1. V3CrIr4 (space group Cmmm): r2SCAN with spin–orbit coupling magnetic anisotropy constant 0.65 MJ/m³, magnetic anisotropy energy 0.11 meV per magnetic atom
2. rhombohedral BiSbTe2S (space group R3m, #160), holes: r2SCAN with spin–orbit coupling (remark: The undoped crystal's own electrons and holes change the coefficient by 10 μV/K or more up to 10¹⁸ per cm³ at 300 K, up to 10¹⁹ at 600 K and up to 10²⁰ at 900 K, and the second set's often at heavier doping and lower temperature too. Those values hang on the gap, and on giving electrons and holes the same relaxation time. r2SCAN usually makes a gap too narrow. HSE06 gives these bands a gap of 0.05 eV) Seebeck coefficient at 600 K (doping 1e+18 per cm³) 16 μV/K
3. monoclinic Mg3Te2Se (space group Cc, #9): r2SCAN+rVV10 rms displacement at 298 K (Se, a) 0.120 Å, rms displacement at 298 K (Se, b) 0.119 Å, rms displacement at 298 K (Se, c) 0.119 Å
4. tetragonal LaNiRhSi2 (space group I-4m2, #119): r2SCAN with spin–orbit coupling magnetic anisotropy constant -0.32 MJ/m³, magnetic anisotropy energy -0.086 meV per magnetic atom
5. trigonal Y6Ge3S14 (space group P3, #143), electrons: r2SCAN with spin–orbit coupling highest power factor over relaxation time (300 K) 11 ×10¹⁰ W/(m K² s), highest power factor over relaxation time (600 K) 18 ×10¹⁰ W/(m K² s), highest power factor over relaxation time (900 K) 21 ×10¹⁰ W/(m K² s)
6. rhombohedral Fe3Rh2 (space group R-3m, #166): r2SCAN with spin–orbit coupling magnetic anisotropy constant 0.60 MJ/m³, magnetic anisotropy energy 0.082 meV per magnetic atom, magnetic anisotropy field 0.75 T, magnetic hardness parameter 0.43, bound on the energy product 754 kJ/m³
7. Ti0.8Ca0.2O1.8 on a GaN substrate: r2SCAN with hybrid band edges (remark: a learned potential made the glass; this method failed a lab check: barrier for electrons) electron barrier 0.708 eV
8. orthorhombic LaAuZn2Al (space group Imm2, #44): r²SCAN quadrupole coupling size (Au) 96.1 MHz, highest NQR line (Au) 49.0 MHz
9. Cu2MgSiSe4 (010) on BiCuS2 (001): r2SCAN+rVV10 with HSE06 band edges (remark: this method missed its lab check) valence offset (film less substrate) 0.15 eV
10. B2 ZrCo: r²SCAN magnetic moment 0.49 μB/atom
11. tetragonal BaAg2BS4 (space group I-42m, #121): r²SCAN universal anisotropy index 0.27
12. monoclinic Hf2MnGa2 (space group C2/m, #12): r²SCAN (remark: With all its spins parallel, the crystal lies 73 meV per spin above this order in r2SCAN, which is far more than in the model. So its spins don't follow the model, and none of these values can be relied on) Curie Weiss temperature 475 K